First-principles data

monoclinic HfO2, H–Ta complex (H_i–Ta_Hf), charge -1, spin 1/2, about C1 symmetry, nucleus: Hf with 7 O at 2.01 to 2.28 Å, 3.9 Å from the atom with the most spin by DD-PBE0 on HSE06 geometries (remark: hardly checked against measurements for such a metal; the isotropic part lacks core polarization) => ¹⁷⁷Hf Fermi contact hyperfine interaction 7.18 MHz, axial part (A∥ − A_iso)/2 of the ¹⁷⁷Hf hyperfine tensor 0.41 MHz
low-cristobalite SiO2(101) (single-silanol coverage: 4.9 nm⁻²), band of the O-H stretch of OH bonded to Si (one mode per cell) at the reacting site after the step O-HfCl3* + MeNH2 → O-HfCl2(NHMe)* + HCl (earlier: HfCl4 binds at O-H and loses Cl as HCl), cell area 1.6 nm² by DFT-PBEsol (remark: not checked against measurements; another conformer than in r2SCAN+rVV10; the product may have lower forms) => per-cell infrared absorption intensity for light polarized normal to the surface 1.3 km/mol